Crystal; Space group; System; Functional; Remark; Result
reaction 2 RuH2(PF3)4(g) + 3 SiHCl3(g) + H2(g) → Ru2Si3(s) + 8 PF3(g) + 9 HCl(g); -; -; ωB97M-V with measured sublimation enthalpies and rev-vdW-DF2's formation energy of the solid; this method missed its lab check; enthalpy of reaction at 298 K 7.68 eV
monoclinic hafnium(IV) oxide; P2₁/c; Cᵢ, charge -1, spin 1/2, about C1 symmetry, nucleus: O with 4 Hf at 2.15 to 2.27 Å, 2.68 Å from the atom with the most spin; DD-PBE0 on HSE06 geometries; this charge is never the stable one; "isotropic ¹⁷O HFCC -26.8 MHz; anisotropic ¹⁷O hyperfine coupling constant b (A∥ = a + 2b) -6.93 MHz; CQ(¹⁷O) 0.84 MHz; net unpaired spin inside the atomic Voronoi polyhedron 0.049 electrons"
Si2N2O; Cmc21; vacancy of N next to interstitial H, charge +1, spin 1/2, about C1 symmetry, nucleus: H with 1 Si at 1.55 Å, part of the defect, 2.35 Å from the atom with the most spin; DFT-HSE06; this charge is never the stable one; "weakest principal component of the ¹H hyperfine interaction 71.1 MHz; intermediate-magnitude principal value of the ¹H hyperfine tensor 72.7 MHz; ¹H A-tensor principal component of greatest magnitude 136 MHz"
gaseous GaMe2(NEt2); -; name: (diethylamido)dimethylgallium; ωB97M-V without VV10//ωB97X-D3(BJ); not checked against measurements; mean static electronic polarizability ⟨α⟩ 17.0 Å3
additional O atom in a-Ta₇₅Si₂₅; -; in one cell, at the highest saddle of the easiest endless path, with nearby atoms Ta 1.95, Ta 2.00, Ta 2.07 Å away; DFT-r2SCAN; a learned potential made the glass; "imaginary vibrational frequency of O in the fixed host (lowest of three modes) 39 cm⁻¹; O vibrational frequency (host atoms fixed, middle of three modes) 437 1/cm; ω_max of the three O vibrational modes in the frozen-host approximation 636 1/cm"
Si-Si oxidation in SiH₂(SiH₃)-SiH₃ (Si cluster model) by aqueous H₂O₂ + HCl; -; 3 further explicit waters, etchant at 1 mol/L, its parts already together, one-step oxidation; ωB97M-V/SMD//B3LYP-D4; this method missed its lab check; "electronic part (gas phase) of the Gibbs activation barrier at 25 °C 73.7 kJ/mol; implicit-solvent correction to the activation free energy at 25 °C 20.0 kJ/mol; ZPE part of the Gibbs barrier (25 °C) -1.7 kJ/mol; finite-temperature enthalpy correction to the Gibbs free energy barrier (without ZPVE) at 25 °C 0.6 kJ/mol; -TΔS term in the Gibbs free energy barrier at 25 °C 50.5 kJ/mol"
InGaZnO₄ (indium gallium zinc oxide); P2/m; Co_Ga, Ga and Zn ordered in rows, charge 0, spin 2, about Cs symmetry, nucleus: In with 6 O at 2.16 to 2.24 Å, 3.66 Å from the atom with the most spin; DFT-HSE06; the isotropic part lacks core polarization; "principal ¹¹⁵In hyperfine coupling constant of smallest magnitude -2.90 MHz; ¹¹⁵In A-tensor principal component (middle in magnitude) -3.97 MHz; largest-magnitude principal value of the ¹¹⁵In hyperfine tensor -4.15 MHz"
bare Ru(0001); -; "reaction [C4H9S]* + MoO2Cl2 → Cl* + [C4H9S]MoO2Cl* at a full inhibitor layer of butanethiol (bound by BuSH → C4H9S* + ½ H2; 5.7 per nm²), less one molecule per cell,, 1.57 nm² cell"; r2SCAN+rVV10; not checked against measurements; ΔE, separated reactants → adsorbed products -2.97 eV
the gas-phase dissociation CFClI⁺ → CClI⁺ + F; -; -; ωB97M-V//ωB97X-D3(BJ); not checked against measurements; dissociation energy at 0 K 5.05 eV
alpha-quartz silicon(IV) oxide; -; nearest-neighbor B_Si–As_Si pair, charge 0, C1 symmetry; PBEsol at r2SCAN's lattice; the structure may be metastable in r2SCAN; average B–O bond length over 3 bonds to the defect B 1.432 Å
Mo substituting for Te beside an empty Te site in the other Te sublayer of an unsupported 2H-MoTe₂ monolayer; -; -; DFT-HSE06; "the spin is unsure; may be a broken-symmetry spin state; such sites, shapes and spins missed their lab check"; total spin moment, charge state 0 0.0 Bohr magnetons
NiAl (nickel monoaluminide); Pm-3m; W diffusing by the vacancy mechanism, on Al's site, paired with a vacancy of Al; DFT-r2SCAN; this method missed its lab check; activation energy of diffusion at a fixed vacancy concentration 2.32 eV